DFT results

Ga1 Ge1 Mn1 (P4/nmm), biaxial ε_∥ = -3.6%, (100) plane by r²SCAN+rVV10 -> density of states within about 0.2 eV of the Fermi level 0.377 states/eV per atom, spin polarisation near the Fermi level 33.63 %, largest spin moment on one atom 2.603 μB, energy relative to the unstrained cell 22.12 meV/atom, mean in-plane stress, positive in tension -7.337 GPa; vs measured: unstrained Ga1 Ge1 Mn1 (Cu2Sb type, P4/nmm): ordered moment 1.66 μB (for Mn, M(I) site)
Ge2 V1 (I4/mmm), [001], [110] shear strain component = +5.4% by WC -> density of states within about 0.2 eV of the Fermi level 0.445 states/eV per atom, mean Fermi velocity 4.662 10⁵ m/s
orthorhombic PtGe, biaxial ε_∥ = +1.5%, (100) plane by GGA-PBEsol -> density of states within about 0.2 eV of the Fermi level 0.281 states/eV per atom, energy relative to the unstrained cell 4.772 meV/atom, mean in-plane stress, positive in tension 3.050 GPa
Cu4 Y1 Zn2 (I4/mmm) by TM -> density of states within about 0.2 eV of the Fermi level 0.477 states/eV per atom
In2 Ni1 Pd1 (P4/mmm) by LDA -> density of states within about 0.2 eV of the Fermi level 0.387 states/eV per atom, mean Fermi velocity 8.080 10⁵ m/s
As1 Hf1 P1 Zr1 (P-6m2) by OFR2 -> density of states within about 0.2 eV of the Fermi level 0.272 states/eV per atom
MgSn2 (P-62m), on the lattice of MgIn2 by r²SCAN+SOC (remark: doubtful) -> density of states within about 0.2 eV of the Fermi level 0.430 states/eV per atom
Mo4 Ta1 W3 (Pmmm), biaxial ε_∥ = +1.5%, (100) plane by GGA-PBEsol -> density of states within about 0.2 eV of the Fermi level 0.551 states/eV per atom, mean in-plane stress, positive in tension 7.979 GPa
In (Pm-3n) by mBEEF -> density of states within about 0.2 eV of the Fermi level 0.451 states/eV per atom
WMo4 (C2/m) by OFR2 -> density of states within about 0.2 eV of the Fermi level 0.597 states/eV per atom
Ag1 Al1 Sc1 Zn1 (F-43m) by r²SCAN+rVV10 (remark: doubtful: the average over energy may be far from the value at the Fermi level itself, and can even change the other way) -> density of states within about 0.2 eV of the Fermi level 0.282 states/eV per atom
B11 TiAu (P4/nmm) by HISS -> density of states within about 0.2 eV of the Fermi level 0.352 states/eV per atom, mean Fermi velocity 6.329 10⁵ m/s